DFT results

fluorinated silica glass (SiOF) at 7 at.% F (simulated as Si₃₆F₈O₆₈), one NO molecule, most favorable site in one cell, center to nearest glass atom 3.12 Å before insertion, shortest contact after insertion 2.91 Å for N–O, no thermal motion by r2SCAN+rVV10 (remark: the glass is a bond-switching model; the search can miss sites where the gas takes an electron or reacts) -> harmonic wavenumber of the guest with the glass held still (highest mode) 1990 cm-1, harmonic wavenumber of the guest with the glass held still (2nd highest mode) 130 cm-1, harmonic wavenumber of the guest with the glass held still (3rd highest mode) 80 cm-1, harmonic wavenumber of the guest with the glass held still (4th highest mode) 70 cm-1, harmonic wavenumber of the guest with the glass held still (5th highest mode) 50 cm-1, harmonic wavenumber of the guest with the glass held still (6th highest mode) 50 cm-1
densified form of amorphous SiO₂, one Ne atom, at one cell's lowest site, centred 3.02 Å from the nearest atom of the undisturbed glass, closest contacts Ne to O 3.03 Å and Ne to O 3.05 Å, at rest by r2SCAN+rVV10 (remark: the glass is a bond-switching model) -> harmonic wavenumber of the guest with the glass held still (highest mode) 70 cm-1, harmonic wavenumber of the guest with the glass held still (2nd highest mode) 50 cm-1, harmonic wavenumber of the guest with the glass held still (3rd highest mode) 40 cm-1
phosphosilicate glass with one P to eight Si (modelled as Si32P4O74), one Ar atom, at one cell's lowest site, centred 3.13 Å from the nearest atom of the undisturbed glass, closest contact Ar to O 3.17 Å, at rest by r2SCAN+rVV10 (remark: the glass is a bond-switching model) -> harmonic wavenumber of the guest with the glass held still (highest mode) 80 cm-1, harmonic wavenumber of the guest with the glass held still (2nd highest mode) 70 cm-1, harmonic wavenumber of the guest with the glass held still (3rd highest mode) 30 cm-1
organosilicate glass (SiCOH) with one methyl group to three Si (modelled as Si30C10O55H30), one CH4 molecule, at one cell's bottleneck, centred 1.69 Å from the nearest atom of the undisturbed glass, closest contact H to H 1.99 Å, at the transition state by r2SCAN+rVV10 (remark: the glass is a bond-switching model; a lower path may be missing) -> harmonic wavenumber of the guest with the glass held still (13th highest mode) 200 cm-1, harmonic wavenumber of the guest with the glass held still (14th highest mode) 150 cm-1
porous methylated silica glass (SiCOH) containing two CH3 groups per three Si (modeled by Si₂₇C₁₈O₄₅H₅₄), one Ne atom, at the transition state in the bottleneck of one simulation cell, centered 2.72 Å from the nearest atom of the unperturbed glass, shortest contact Ne···H 2.74 Å by r2SCAN+rVV10 (remark: the glass is a bond-switching model; the top is approximate, as no saddle converged) -> harmonic wavenumber of the guest with the glass held still (highest mode) 40 cm-1
Ta₂O₅ glass, one H2O molecule, most favorable site in one cell, center to nearest glass atom 2.19 Å before insertion, shortest contact after insertion 2.04 Å for H–O, no thermal motion by r2SCAN+rVV10 (remark: a learned potential made the glass; for the intact gas, which may also react with the glass) -> harmonic wavenumber of the guest with the glass held still (highest mode) 3580 cm-1, harmonic wavenumber of the guest with the glass held still (2nd highest mode) 3510 cm-1, harmonic wavenumber of the guest with the glass held still (3rd highest mode) 1580 cm-1, harmonic wavenumber of the guest with the glass held still (4th highest mode) 730 cm-1, harmonic wavenumber of the guest with the glass held still (5th highest mode) 710 cm-1, harmonic wavenumber of the guest with the glass held still (6th highest mode) 460 cm-1
hydrogenated amorphous silicon carbonitride (SiCN:H) with 21% H (modelled as Si46N32C26H28), one CH4 molecule, at one cell's bottleneck, in a ring of 11 Si, 5 C and 6 N atoms, centred 1.82 Å from the nearest atom of the undisturbed glass, closest contact H to H 1.73 Å, at the transition state by r2SCAN+rVV10 (remark: the glass is a bond-switching model; for the intact gas, which may also react with the glass) -> harmonic wavenumber of the guest with the glass held still (13th highest mode) 240 cm-1, harmonic wavenumber of the guest with the glass held still (14th highest mode) 210 cm-1
amorphous Si2N2O, one H2O molecule, at one cell's lowest site, centred 2.37 Å from the nearest atom of the undisturbed glass, closest contact H to O 1.72 Å, at rest by r2SCAN+rVV10 (remark: a learned potential made the glass; for the intact gas, which may also react with the glass) -> harmonic wavenumber of the guest with the glass held still (highest mode) 3710 cm-1, harmonic wavenumber of the guest with the glass held still (2nd highest mode) 3290 cm-1, harmonic wavenumber of the guest with the glass held still (3rd highest mode) 1620 cm-1, harmonic wavenumber of the guest with the glass held still (4th highest mode) 770 cm-1, harmonic wavenumber of the guest with the glass held still (5th highest mode) 590 cm-1, harmonic wavenumber of the guest with the glass held still (6th highest mode) 490 cm-1
amorphous Si₂₈B₆P₄O₇₅ (BPSG, 3 B : 2 P : 14 Si), one Ar atom, at one cell's bottleneck, in a ring of 5 Si, 1 B, 1 P and 7 O atoms, centred 2.24 Å from the nearest atom of the undisturbed glass, closest contact Ar to B 2.65 Å, at the transition state by r2SCAN+rVV10 (remark: the glass is a bond-switching model) -> harmonic wavenumber of the guest with the glass held still (highest mode) 240 cm-1, harmonic wavenumber of the guest with the glass held still (2nd highest mode) 160 cm-1
hydrogenated amorphous silicon nitride (SiN:H) with 20% H (modelled as Si44N62H26), one Ar atom, at one cell's lowest site, centred 2.19 Å from the nearest atom of the undisturbed glass, closest contact Ar to H 2.46 Å, at rest by r2SCAN+rVV10 (remark: the glass is a bond-switching model) -> harmonic wavenumber of the guest with the glass held still (highest mode) 170 cm-1, harmonic wavenumber of the guest with the glass held still (2nd highest mode) 130 cm-1, harmonic wavenumber of the guest with the glass held still (3rd highest mode) 70 cm-1
TiO₂ glass, one H2O molecule, at the transition state in the bottleneck of one simulation cell, centered 1.88 Å from the nearest atom of the unperturbed glass, shortest contact H···O 1.32 Å by r2SCAN+rVV10 (remark: a learned potential made the glass; for the intact gas, which may also react with the glass; the gas reacts beyond the saddle; a lower path may be missing) -> harmonic wavenumber of the guest with the glass held still (highest mode) 3490 cm-1, harmonic wavenumber of the guest with the glass held still (2nd highest mode) 2260 cm-1, harmonic wavenumber of the guest with the glass held still (3rd highest mode) 1540 cm-1, harmonic wavenumber of the guest with the glass held still (4th highest mode) 1060 cm-1, harmonic wavenumber of the guest with the glass held still (5th highest mode) 740 cm-1, harmonic wavenumber of the guest with the glass held still (6th highest mode) 670 cm-1
CH₂-bridged OSG (SiCOH) with CH₂ at 25% of the bridging sites (modeled as Si₃₂C₁₆O₄₈H₃₂), one CH4 molecule, in one cell's bottleneck (nearest atom of the empty glass 1.63 Å from its center), at the TS, where the tightest contact is H···H at 1.97 Å by r2SCAN+rVV10 (remark: the glass is a bond-switching model; one of the path's saddles is unconfirmed, so the barrier may be too low) -> harmonic wavenumber of the guest with the glass held still (highest mode) 3170 cm-1, harmonic wavenumber of the guest with the glass held still (2nd highest mode) 3170 cm-1, harmonic wavenumber of the guest with the glass held still (3rd highest mode) 3140 cm-1, harmonic wavenumber of the guest with the glass held still (4th highest mode) 3030 cm-1, harmonic wavenumber of the guest with the glass held still (5th highest mode) 1560 cm-1, harmonic wavenumber of the guest with the glass held still (6th highest mode) 1550 cm-1
HfO₂ glass, one Kr atom, most favorable site in one cell, center to nearest glass atom 1.94 Å before insertion, shortest contact after insertion 2.70 Å for Kr–O, no thermal motion by r2SCAN+rVV10 (remark: a learned potential made the glass; bonds of the glass change) -> harmonic wavenumber of the guest with the glass held still (highest mode) 180 cm-1, harmonic wavenumber of the guest with the glass held still (2nd highest mode) 140 cm-1, harmonic wavenumber of the guest with the glass held still (3rd highest mode) 100 cm-1
Al₂O₃ glass, one Ne atom, most favorable site in one cell, center to nearest glass atom 2.51 Å before insertion, shortest contact after insertion 2.57 Å for Ne–O, no thermal motion by r2SCAN+rVV10 (remark: a learned potential made the glass) -> harmonic wavenumber of the guest with the glass held still (highest mode) 220 cm-1, harmonic wavenumber of the guest with the glass held still (2nd highest mode) 180 cm-1, harmonic wavenumber of the guest with the glass held still (3rd highest mode) 140 cm-1
a-SiBCN containing 8 at.% H (Si₂₈B₂₄N₅₄C₈H₁₀ cell), one H2 molecule, energetically preferred site in one glass model, centered 2.31 Å from the nearest atom of the unperturbed network, closest approach H–H at 2.31 Å, guest at rest by r2SCAN+rVV10 (remark: the glass is a bond-switching model; for the intact gas, which may also react with the glass) -> harmonic wavenumber of the guest with the glass held still (highest mode) 4300 cm-1, harmonic wavenumber of the guest with the glass held still (2nd highest mode) 410 cm-1, harmonic wavenumber of the guest with the glass held still (3rd highest mode) 360 cm-1, harmonic wavenumber of the guest with the glass held still (4th highest mode) 220 cm-1, harmonic wavenumber of the guest with the glass held still (5th highest mode) 130 cm-1
organosilicate glass (SiCOH) with CH3/Si = 1 (Si₂₂C₂₂O₃₃H₆₆ model), one CH4 molecule, in one cell's bottleneck (nearest atom of the empty glass 2.01 Å from its center), at the TS, where the tightest contact is H···H at 2.11 Å by r2SCAN+rVV10 (remark: the glass is a bond-switching model; what the saddle joins is unconfirmed; a lower path may be missing; the top is approximate, as no saddle converged) -> harmonic wavenumber of the guest with the glass held still (highest mode) 3160 cm-1, harmonic wavenumber of the guest with the glass held still (2nd highest mode) 3140 cm-1, harmonic wavenumber of the guest with the glass held still (3rd highest mode) 3130 cm-1, harmonic wavenumber of the guest with the glass held still (4th highest mode) 3020 cm-1, harmonic wavenumber of the guest with the glass held still (5th highest mode) 1550 cm-1, harmonic wavenumber of the guest with the glass held still (6th highest mode) 1540 cm-1